{"formula": "Zr₃Ge(110) [P4₂/n]/MoO₃(100) [Pnma] Schottky contact", "xc": "r2SCAN+rVV10 with HSE06 band edges", "remark": "this method failed a lab check: a barrier's change between two metals on one substrate", "electron barrier height [eV]": 0.0760, "hole barrier height [eV]": 3.13}
{"formula": "Fd-3m PrPt2(110) on P-4m2 InGaP2(112) [zincblende (110)]", "xc": "r2SCAN+rVV10 with HSE06 band edges", "remark": "this method failed a lab check: a barrier's change between two metals on one substrate; 4f levels left out", "electron barrier height [eV]": 0.865, "hole barrier height [eV]": 0.915}
{"formula": "Zn(0001) [P6₃/mmc]/TaNi₂(110) [I4/mmm] stack", "xc": "r2SCAN+rVV10", "work per unit area to separate the interface into two free surfaces [J/m2]": 2.98, "minimum distance across the interface d_min [Å]": 2.56, "junction contact potential [eV]": -0.821}
{"formula": "K(110) [Im3̄m]/CaPtO₃(110) [Cmcm] Schottky contact", "xc": "r2SCAN+rVV10 with HSE06 band edges", "remark": "this method failed a lab check: a barrier's change between two metals on one substrate", "electron barrier height [eV]": 2.19, "hole barrier height [eV]": 0.921}
{"formula": "Ta₂O₅(100) [C2/c]/BaSb₂O₆(112̄0) [P3̄1m] stack, lattice match 2", "xc": "r2SCAN+rVV10", "work per unit area to separate the interface into two free surfaces [J/m2]": 1.41, "minimum distance across the interface d_min [Å]": 1.99, "interface dipole barrier [eV]": 1.19}
{"formula": "CaNb₂O₄(100) [Pbcm]/NaBr(100) [Fm3̄m] stack", "xc": "r2SCAN+rVV10", "work per unit area to separate the interface into two free surfaces [J/m2]": 0.327, "minimum distance across the interface d_min [Å]": 2.45, "interface dipole barrier [eV]": 1.29}
{"formula": "GaAs(110) [F4̄3m]/TlCl(110) [Pm3̄m] stack", "xc": "r2SCAN+rVV10", "work per unit area to separate the interface into two free surfaces [J/m2]": 0.483, "minimum distance across the interface d_min [Å]": 2.47, "interface dipole barrier [eV]": 1.26}
{"formula": "ZrC(100) [Fm3̄m]/Cu₂WS₄(001) [I4̄2m] Schottky contact", "xc": "r2SCAN+rVV10 with HSE06 band edges", "remark": "this method failed a lab check: a barrier's change between two metals on one substrate", "electron barrier height [eV]": 0.517, "hole barrier height [eV]": 1.78}